DFT results

MgCoF4 (Cmmm, orthorhombic), O_F (next to 1 Co and 2 Mg), under +1% of biaxial strain in the (001) plane ({001} on the underlying tetragonal axes), 12.5% O
functional: GGA-PBEsol
total spin magnetic moment of the cell: 7 Bohr magnetons

MgCdZn2Se4 (P3m1, trigonal), Bi_Zn (site 1 of 2), 1 in 8
functional: r2SCAN meta-GGA
remark: doubtful: the moment doesn't fit the electron count, so bands are partly filled on this k-mesh
total spin magnetic moment of the cell: 0.889 Bohr magnetons
largest local spin magnetic moment μ_spin: 0.292 Bohr magnetons

ZnAl4GeN6 (Cm, monoclinic), C_N (site 4 of 4), 1 in 18
functional: r2SCAN meta-GGA
total spin magnetic moment of the cell: 1 Bohr magnetons
largest local spin magnetic moment μ_spin: 0.408 Bohr magnetons

LaFe3B4O12 (R32), S substituting for O (site 3 of 3), 8.33% S
functional: optB88-vdW
remark: not the ground state
total spin magnetic moment of the cell: 15 Bohr magnetons
largest local spin magnetic moment μ_spin: 4.078 Bohr magnetons

double perovskite Ba2FeWO6 (Fm-3m, cubic), Cu_Fe, 1 in 4
functional: r2SCAN meta-GGA
total spin magnetic moment of the cell: 13 Bohr magnetons
largest local spin magnetic moment μ_spin: 3.819 Bohr magnetons

karrooite (MgTi2O5) (Cmcm), Ga substituting for Mg, 1 in 6
functional: DFT-LDA
remark: doubtful
total spin magnetic moment of the cell: 0.122 Bohr magnetons
largest local spin magnetic moment μ_spin: 0.025 Bohr magnetons

HfSn4SSe9, Al substituting for Sn (site 2 of 4) in a sheet, 12.5% Al
functional: HISS
remark: doubtful
total spin magnetic moment of the cell: 0.000 Bohr magnetons
largest local spin magnetic moment μ_spin: 0.116 Bohr magnetons

3C-SiC (F-43m), Re substituting for Si, 1 in 27
functional: SCAN
remark: doubtful: the moment doesn't fit the electron count, so bands are partly filled on this k-mesh
total spin magnetic moment of the cell: 2.334 Bohr magnetons
largest local spin magnetic moment μ_spin: 1.548 Bohr magnetons

La2Cl5At (Pm, monoclinic), neutral At_i, 32-atom cell
functional: DFT-LDA
total spin magnetic moment of the cell: 0.999 Bohr magnetons
largest local spin magnetic moment μ_spin: 0.490 Bohr magnetons

TiSn2S2Se4 (P-3m1, trigonal), I_Se (next to 3 Ti), 1 in 16
functional: B3LYP
remark: doubtful
total spin magnetic moment of the cell: 0.500 Bohr magnetons
largest local spin magnetic moment μ_spin: 0.161 Bohr magnetons

gamma-TeO2 (P212121, orthorhombic), P_O (next to 1 Te), 1 in 16
functional: r²SCAN+D3(BJ)
total spin magnetic moment of the cell: 1 Bohr magnetons
largest local spin magnetic moment μ_spin: 0.533 Bohr magnetons

α′-AlH3, neutral V_H (site 4 of 4), 72-atom cell
functional: r2SCAN meta-GGA
total spin magnetic moment of the cell: 1 Bohr magnetons
largest local spin magnetic moment μ_spin: 0.034 Bohr magnetons

Hg3AsS4Br (P63mc, hexagonal), Tl_Hg, 1 in 12
functional: r2SCAN meta-GGA
remark: doubtful
total spin magnetic moment of the cell: 0.333 Bohr magnetons
largest local spin magnetic moment μ_spin: 0.077 Bohr magnetons

TiSn4S5Se5, P_S (site 1 of 5) in a sheet, 1 in 10
functional: GGA-PBEsol
remark: doubtful: it relaxed to a cell whose proportions differ from the given one's by over 8%
total spin magnetic moment of the cell: 0.333 Bohr magnetons
largest local spin magnetic moment μ_spin: 0.075 Bohr magnetons

Rb2KYF6 (P21/c), neutral F vacancy (site 2 of 3), 40-atom cell
functional: r2SCAN meta-GGA
total spin magnetic moment of the cell: 1 Bohr magnetons
largest local spin magnetic moment μ_spin: 0.051 Bohr magnetons

Sr4Bi2O (P21/m, monoclinic), neutral Bi_i, 28-atom cell
functional: r2SCAN meta-GGA
total spin magnetic moment of the cell: 1 Bohr magnetons
largest local spin magnetic moment μ_spin: 0.207 Bohr magnetons